DFT results

compound & system & method & mean Al–host bond length ⟨d⟩ at a site in the outermost atomic layer [Å] & average Al–host bond length for Al in the second atomic layer [Å] & average bond length between Al in the third atomic layer and its host neighbors [Å] & mean Al–host nearest-neighbor distance in the fourth atomic layer [Å] & mean Al-host bond distance (Al in the 6th atomic layer) [Å] \\
\hline
bare InSb(110) surface & neutral Al atom on In's site, 1.80 nm² cell & r2SCAN+rVV10 & 2.65 & 2.70 & 2.69 & 2.69 & 2.70 \\